Calculated properties

Within r2SCAN, SrRuSi3 (space group I4mm, No. 107) (remark: metallic, and in good metals electrons carry most of the heat) is found to have an electron thermal conductivity k_e at 300 K (WF law) of 23 W/m·K, a bulk/shear modulus ratio of 2.67, a speed of longitudinal sound waves of 5.60 km s⁻¹, a shear wave velocity of 2.80 km s⁻¹, an average speed of sound of 3.14 km s⁻¹, a T_Debye of 356 K and a theoretical minimum κ_L of 0.90 W/m·K.
Within r2SCAN, Mg8Rh2In (space group C2/m) is found to have a ρλ along the worst axis of 21.8 ×10⁻¹⁶ Ω m².
Within r2SCAN+U, WMoF6 (space group R-3, No. 148) is found to have a m_e* in the ab plane of 1.6 m₀ and a m_e* along c of 1.3 m₀.
YMgRh (space group P-62m, No. 189) was studied in r2SCAN, where its V/N equals 20.6 A^3/atom.
C11H8CdClN3S (space group P-1, No. 2) was studied in r2SCAN+rVV10, where its principal component of the electric field gradient at the chlorine site equals -5.93 ×10²¹ V/m², its (V_xx − V_yy)/V_zz at the Cl site equals 0.93, its modulus of the chlorine nuclear quadrupole coupling e²Qq/h equals 11.7 MHz and its position of the highest-frequency peak in the chlorine NQR spectrum equals 6.64 MHz.
Within r2SCAN+rVV10, Rb2PbZnI6 (space group R3, No. 146) is found to have a V/N of 45.2 A^3/atom.
Within r2SCAN, Ba2CuIn7 (space group P-4m2, No. 115) is found to have a reflectance at 450 nm of 61 %, a reflectance at 550 nm of 57 %, a reflectance at 633 nm of 59 % and a reflectance at 650 nm of 60 %.
marcasite-type RuAs2 (space group Pnnm) was studied in r2SCAN+SOC, where its valence-band spin splitting equals 0.00 meV, its spin-splitting parameter α of the valence band equals 0.00 eV Å, its spin-orbit-induced spin splitting in the conduction band equals 0.00 meV and its SOC-induced spin-splitting parameter α (conduction band) equals 0.00 eV Å.